optB88-vdW//rev-vdW-DF2 predicts that an adlayer of tmeda on Al/Co-terminated CoAl(110) (0.91 nm² cell, tmeda: tetramethylethylenediamine) (remark: not checked against measurements) has a coverage-averaged adsorption energy at 1.1/nm², per adsorbate, negative when stable of -1.39 eV and a coverage-averaged adsorption energy at 2.2/nm², per adsorbate, negative when stable of -1.16 eV.

rev-vdW-DF2 predicts that Si-terminated IrSi(011) bearing a NO adlayer (axes b < a < c) (A = 1.57 nm²) (remark: not checked against measurements; lies above a mixture of thinner and denser layers in rev-vdW-DF2) has a coverage-averaged adsorption energy at 5.1/nm², per adsorbate, negative when stable of -1.66 eV.

optB88-vdW//rev-vdW-DF2 predicts that surface-bound AlCl on the (110) facet of molybdenum (A = 1.12 nm²) (remark: not checked against measurements) has a coverage-averaged adsorption energy at 0.9/nm², per adsorbate, negative when stable of -2.66 eV, a coverage-averaged adsorption energy at 7.1/nm², per adsorbate, negative when stable of -2.90 eV, a coverage-averaged adsorption energy at 8.9/nm², per adsorbate, negative when stable of -2.90 eV, a coverage-averaged adsorption energy at 10.7/nm², per adsorbate, negative when stable of -2.76 eV, a coverage-averaged adsorption energy at 11.6/nm², per adsorbate, negative when stable of -2.48 eV and a coverage-averaged adsorption energy at 12.5/nm², per adsorbate, negative when stable of -2.27 eV.

optB88-vdW//rev-vdW-DF2 gives an AlF adsorbate layer on the Al-terminated (110) surface of γ-TiAl (A = 1.37 nm²) (remark: not checked against measurements; at best metastable in rev-vdW-DF2) a coverage-averaged adsorption energy at 11.7/nm², per adsorbate, negative when stable of -1.83 eV.

rev-vdW-DF2 predicts that adsorbed NO on the Si-terminated (112) surface of tetragonal MoSi2 (A = 1.24 nm²) (remark: not checked against measurements; the surface itself rearranges) has a coverage-averaged adsorption energy at 3.2/nm², per adsorbate, negative when stable of -2.66 eV, a coverage-averaged adsorption energy at 4.8/nm², per adsorbate, negative when stable of -2.67 eV and a coverage-averaged adsorption energy at 9.7/nm², per adsorbate, negative when stable of -2.53 eV.

rev-vdW-DF2 gives Si-terminated C49-TiSi2(021) (unit cell with a < c < b) with an adsorbed layer of C6H6 (A = 1.36 nm²) (remark: not checked against measurements) a coverage-averaged adsorption energy at 0.7/nm², per adsorbate, negative when stable of -0.49 eV, a coverage-averaged adsorption energy at 1.5/nm², per adsorbate, negative when stable of -0.49 eV, a coverage-averaged adsorption energy at 2.2/nm², per adsorbate, negative when stable of -0.48 eV and a coverage-averaged adsorption energy at 2.9/nm², per adsorbate, negative when stable of -0.49 eV.

r2SCAN+rVV10//rev-vdW-DF2 predicts that a layer of adsorbed PF3 on Ni/Si-terminated NiSi(010) (lattice parameters b < a < c) (A = 1.16 nm²) (remark: not checked against measurements) has a coverage-averaged adsorption energy at 0.9/nm², per adsorbate, negative when stable of -1.32 eV, a coverage-averaged adsorption energy at 1.7/nm², per adsorbate, negative when stable of -1.34 eV, a coverage-averaged adsorption energy at 2.6/nm², per adsorbate, negative when stable of -1.36 eV, a coverage-averaged adsorption energy at 3.5/nm², per adsorbate, negative when stable of -1.38 eV and a coverage-averaged adsorption energy at 6.1/nm², per adsorbate, negative when stable of -1.12 eV.

rev-vdW-DF2 gives the (001) facet of θ-CuAl2, Al-terminated, with adsorbed NO (A = 1.46 nm²) (remark: not checked against measurements; at best metastable in rev-vdW-DF2) a coverage-averaged adsorption energy at 0.7/nm², per adsorbate, negative when stable of -3.35 eV.

optB88-vdW//rev-vdW-DF2 predicts that surface-bound N(CH3)3 on the (111) facet of rhodium (A = 1.01 nm²) (remark: at best metastable in rev-vdW-DF2) has a coverage-averaged adsorption energy at 4.0/nm², per adsorbate, negative when stable of -0.78 eV.

optB88-vdW//rev-vdW-DF2 predicts that surface-bound PF3 on the (111) facet of nickel (A = 0.85 nm²) (remark: not checked against measurements; at best metastable in rev-vdW-DF2; a forced packing, past saturation) has a coverage-averaged adsorption energy at 7.1/nm², per adsorbate, negative when stable of -0.25 eV.

rev-vdW-DF2 predicts that CO* on Al/Ni-terminated NiAl(110) (A = 0.94 nm²) (remark: not checked against measurements) has a coverage-averaged adsorption energy at 12.8/nm², per adsorbate, negative when stable of -0.93 eV.

r2SCAN+rVV10//rev-vdW-DF2 gives the Ru(0001) surface with adsorbed 1,3-cyclohexadiene (1.59 nm² cell, chd: 1,3-cyclohexadiene) (remark: not checked against measurements; lies above a mixture of thinner and denser layers in rev-vdW-DF2) a coverage-averaged adsorption energy at 3.1/nm², per adsorbate, negative when stable of -1.93 eV.

RPBE//rev-vdW-DF2 predicts that a layer of adsorbed NO on Si-terminated HfSi(210) (lattice parameters b < c < a) (A = 1.07 nm²) (remark: not checked against measurements; at best metastable in rev-vdW-DF2) has a coverage-averaged adsorption energy at 7.5/nm², per adsorbate, negative when stable of -1.75 eV.

RPBE//rev-vdW-DF2 gives NO* on Al/Rh-terminated RhAl(110) (A = 1.01 nm²) (remark: not checked against measurements; lies above a mixture of thinner and denser layers in rev-vdW-DF2) a coverage-averaged adsorption energy at 8.9/nm², per adsorbate, negative when stable of -0.82 eV and a coverage-averaged adsorption energy at 9.9/nm², per adsorbate, negative when stable of -0.78 eV.

rev-vdW-DF2 gives surface-bound C2H4 on the (211) facet of iridium (A = 1.09 nm²) (remark: lies above a mixture of thinner and denser layers in rev-vdW-DF2) a coverage-averaged adsorption energy at 4.6/nm², per adsorbate, negative when stable of -1.62 eV.

rev-vdW-DF2 predicts that an adlayer of NH3 on Ru/Si-terminated CsCl-type RuSi(110) (0.97 nm² cell) (remark: not checked against measurements) has a coverage-averaged adsorption energy at 1.0/nm², per adsorbate, negative when stable of -0.99 eV, a coverage-averaged adsorption energy at 2.1/nm², per adsorbate, negative when stable of -0.91 eV, a coverage-averaged adsorption energy at 3.1/nm², per adsorbate, negative when stable of -0.84 eV, a coverage-averaged adsorption energy at 4.1/nm², per adsorbate, negative when stable of -0.79 eV, a coverage-averaged adsorption energy at 5.1/nm², per adsorbate, negative when stable of -0.67 eV and a coverage-averaged adsorption energy at 6.2/nm², per adsorbate, negative when stable of -0.58 eV.

r2SCAN+rVV10//rev-vdW-DF2 gives CO* on N/Ti-terminated TiN(100) (A = 1.07 nm²) (remark: not checked against measurements; at best metastable in rev-vdW-DF2; a forced packing, past saturation) a coverage-averaged adsorption energy at 15.8/nm², per adsorbate, negative when stable of -0.17 eV.

optB88-vdW//rev-vdW-DF2 gives an adsorbed layer of CO on Si-terminated NiSi2(111) (A = 1.15 nm²) (remark: not checked against measurements) a coverage-averaged adsorption energy at 0.9/nm², per adsorbate, negative when stable of -0.26 eV, a coverage-averaged adsorption energy at 3.5/nm², per adsorbate, negative when stable of -0.33 eV and a coverage-averaged adsorption energy at 5.2/nm², per adsorbate, negative when stable of -0.34 eV.

r2SCAN+rVV10//rev-vdW-DF2 gives an adsorbed layer of PF3 on Si-terminated CoSi2(111) (A = 1.12 nm²) (remark: not checked against measurements) a coverage-averaged adsorption energy at 0.9/nm², per adsorbate, negative when stable of -1.69 eV, a coverage-averaged adsorption energy at 1.8/nm², per adsorbate, negative when stable of -1.68 eV, a coverage-averaged adsorption energy at 2.7/nm², per adsorbate, negative when stable of -1.65 eV, a coverage-averaged adsorption energy at 3.6/nm², per adsorbate, negative when stable of -1.43 eV and a coverage-averaged adsorption energy at 4.5/nm², per adsorbate, negative when stable of -1.25 eV.

optB88-vdW//rev-vdW-DF2 predicts that Si-terminated MnP-type RhSi(011) with an adlayer of C2H4 (axes b < a < c) (A = 1.58 nm²) (remark: not checked against measurements; the surface itself rearranges; at best metastable in rev-vdW-DF2; a forced packing, past saturation) has a coverage-averaged adsorption energy at 6.9/nm², per adsorbate, negative when stable of -0.21 eV.

rev-vdW-DF2 gives an adlayer of CO on Si-terminated TaSi2(10-12) (1.53 nm² cell) (remark: not checked against measurements; at best metastable in rev-vdW-DF2; lies above a mixture of thinner and denser layers in rev-vdW-DF2) a coverage-averaged adsorption energy at 11.8/nm², per adsorbate, negative when stable of -0.77 eV.

RPBE//rev-vdW-DF2 gives the CH3/ScSi(010) adlayer (Sc/Si-terminated substrate, cell axes c < a < b) (A = 1.16 nm²) (remark: not checked against measurements) a coverage-averaged adsorption energy at 0.9/nm², per adsorbate, negative when stable of -1.90 eV, a coverage-averaged adsorption energy at 3.4/nm², per adsorbate, negative when stable of -1.88 eV, a coverage-averaged adsorption energy at 5.2/nm², per adsorbate, negative when stable of -1.69 eV, a coverage-averaged adsorption energy at 6.9/nm², per adsorbate, negative when stable of -1.57 eV, a coverage-averaged adsorption energy at 8.6/nm², per adsorbate, negative when stable of -1.29 eV and a coverage-averaged adsorption energy at 13.8/nm², per adsorbate, negative when stable of -0.52 eV.

RPBE//rev-vdW-DF2 predicts that surface-bound NO on the (111) facet of copper (A = 0.9 nm²) has a coverage-averaged adsorption energy at 14.4/nm², per adsorbate, negative when stable of -0.33 eV and a coverage-averaged adsorption energy at 17.7/nm², per adsorbate, negative when stable of -0.10 eV.

r2SCAN+rVV10//rev-vdW-DF2 gives an adlayer of CO on Co(0001) (0.85 nm² cell) (remark: not checked against measurements) a coverage-averaged adsorption energy at 1.2/nm², per adsorbate, negative when stable of -1.69 eV.

r2SCAN+rVV10//rev-vdW-DF2 gives an adsorbed layer of C6H6 on Si-terminated Mo5Si3(110) (A = 1.01 nm²) (remark: not checked against measurements) a coverage-averaged adsorption energy at 1.0/nm², per adsorbate, negative when stable of -0.54 eV, a coverage-averaged adsorption energy at 2.0/nm², per adsorbate, negative when stable of -0.58 eV, a coverage-averaged adsorption energy at 3.0/nm², per adsorbate, negative when stable of -0.59 eV and a coverage-averaged adsorption energy at 4.0/nm², per adsorbate, negative when stable of -0.57 eV.

r2SCAN+rVV10//rev-vdW-DF2 predicts that surface-bound CO on the (111) facet of platinum (A = 1.29 nm²) has a coverage-averaged adsorption energy at 13.2/nm², per adsorbate, negative when stable of -1.50 eV and a coverage-averaged adsorption energy at 14.8/nm², per adsorbate, negative when stable of -1.35 eV.

r2SCAN+rVV10//rev-vdW-DF2 gives surface-bound N(CH3)3 on the (110) facet of tungsten (A = 1.14 nm²) a coverage-averaged adsorption energy at 0.9/nm², per adsorbate, negative when stable of -1.43 eV, a coverage-averaged adsorption energy at 1.8/nm², per adsorbate, negative when stable of -1.32 eV, a coverage-averaged adsorption energy at 2.6/nm², per adsorbate, negative when stable of -1.13 eV and a coverage-averaged adsorption energy at 3.5/nm², per adsorbate, negative when stable of -1.00 eV.

RPBE//rev-vdW-DF2 predicts that an adsorbed layer of AlF on Al-terminated Al3Ta(110) (A = 1.4 nm²) (remark: not checked against measurements; lies above a mixture of thinner and denser layers in rev-vdW-DF2) has a coverage-averaged adsorption energy at 2.2/nm², per adsorbate, negative when stable of -1.40 eV and a coverage-averaged adsorption energy at 4.3/nm², per adsorbate, negative when stable of -1.46 eV.

optB88-vdW//rev-vdW-DF2 gives an adlayer of AlCl on Al-terminated RuAl(100) (1.07 nm² cell) (remark: not checked against measurements) a coverage-averaged adsorption energy at 9.3/nm², per adsorbate, negative when stable of -1.78 eV.

RPBE//rev-vdW-DF2 gives CH3-covered Ni-terminated δ-Ni2Si(100), indexed with b < a < c (A = 1.05 nm²) (remark: not checked against measurements; the surface itself rearranges; at best metastable in rev-vdW-DF2; may be far too high, as forms that rebuild the surface were set aside) a coverage-averaged adsorption energy at 12.4/nm², per adsorbate, negative when stable of -0.62 eV.

RPBE//rev-vdW-DF2 predicts that adsorbed CH3 on the Si-terminated (112) surface of tetragonal WSi2 (A = 1.24 nm²) (remark: not checked against measurements; the surface itself rearranges; at best metastable in rev-vdW-DF2) has a coverage-averaged adsorption energy at 11.3/nm², per adsorbate, negative when stable of -1.16 eV.

RPBE//rev-vdW-DF2 gives AlCl* on Al/Ir-terminated IrAl(110) (A = 1.02 nm²) (remark: not checked against measurements; the surface itself rearranges) a coverage-averaged adsorption energy at 9.8/nm², per adsorbate, negative when stable of -2.06 eV.